Simulation summary

hexagonal LaZnSn (P6<sub>3</sub>/mmc), substitutional Ba impurity at the La site (BaLa) (site 1 of 2), 1/12 substitution / DFT-PBEsol / ΔE<sub>sub</sub> 0.5 eV
tetragonal VPt<sub>9</sub>Pd<sub>2</sub> (P4/mmm), substitutional Cr impurity at the vanadium site (Cr<sub>V</sub>), 1/4 substitution / OFR2 (remark: doubtful: it includes the strain energy of another functional's geometry) / ΔE<sub>sub</sub> 0.8 eV
triclinic CuInBrI<sub>3</sub> (P1), substitutional Cd impurity at the In site (CdIn), 1/5 substitution / DFT-PBEsol / ΔE<sub>sub</sub> 0.6 eV
tetragonal La<sub>3</sub>Rh<sub>2</sub>C<sub>2</sub>N<sub>3</sub> (I4/mmm), substitutional O impurity at the C site (OC), 1/10 substitution / r2SCAN+D3(BJ) / ΔE<sub>sub</sub> -0.4 eV
tetragonal CdSiP<sub>2</sub> (I-42d), substitutional Ru impurity at the Cd site (RuCd), 1/8 substitution / hybrid DFT (HSE06) (remark: doubtful: it includes the strain energy of another functional's geometry) / ΔE<sub>sub</sub> 1.5 eV
trigonal ordered Mg<sub>0.5</sub>Cd<sub>0.5</sub>S<sub>0.75</sub>Se<sub>0.25</sub> (P3m1), substitutional I impurity at the S site (IS) (site 2 of 3), 1/12 substitution / PET-OMat-S (machine-learned potential) / ΔE<sub>sub</sub> 1.3 eV
Sr3CoRuO6 (R-3c), Ta substituting for Ru, 1 in 4 / hybrid DFT (HSE06) (remark: doubtful: it includes the strain energy of another functional's geometry) / ΔE<sub>sub</sub> -5.6 eV
MoSi2-type Ti2Pd (I4/mmm), V substituting for Pd, 1 in 9 / DFT-PBEsol / ΔE<sub>sub</sub> 1.7 eV